DFT results

| compound | case | functional | remark | C_Q (e²qQ/h) of ⁶⁷Zn [MHz] | quadrupole asymmetry parameter η |
|---|---|---|---|---|---|
| amorphous Ga-Zn oxide (Ga:Zn = 1:2) | Zn atom (bonded to 4 O; 3.28 Å from the defect) at interstitial H (charge -1; as H on metal; nearest metals Zn at 1.7 Å, Zn at 1.8 Å, Zn at 2.7 Å, Zn at 3.0 Å and Zn at 3.3 Å) | r2SCAN meta-GGA | such values missed their lab check; a learned potential made the glass; usually not the lowest form at this charge; includes a lasting rearrangement of the glass | 13.0 | 0.87 |